With DFT-r2SCAN, we obtain for a single silicon adatom on the silicon-terminated (100) face of MnP-structured PdSi (without surface reconstruction) (remark: not checked against measurements; a lower path may exist; another, rearranged cut of this plane is lower; this ideal face wouldn't be stable in equilibrium) a Vineyard attempt frequency (along [010]) of 5.9 THz and a magnitude of the saddle's imaginary frequency (along [010]) of 3.5 THz.
Calculations on NiCp2 adsorbed on bare α-Al2O3(0001) (non-dissociative adsorption, θ = 0.73 nm⁻²) with r²SCAN+rVV10 (remark: not checked against measurements; partly dissociated, with a bond stretched by over 18%) yield an adsorption energy (negative if bound) of -2.17 eV.
Calculations on wurtzite AlN with Mg on 25% of the cation sites and V on 12.5% of the cation sites (stress-free, one quasi-random Al30Mg12V6N48 cell) with DFT-r2SCAN (remark: the gap is narrow, which makes responses unsure) yield a static permittivity perpendicular to c (at fixed strain) of 10.08 and a static permittivity along c (at fixed strain) of 12.80.
With RPBE//rev-vdW-DF2, we obtain for CH<sub>3</sub>CHCHC on Al-terminated θ-CuAl<sub>2</sub>(001) (remark: the same calculation in rev-vdW-DF2 missed its lab check) a formation energy (against CH4(g) and H2(g)) of 4.66 eV.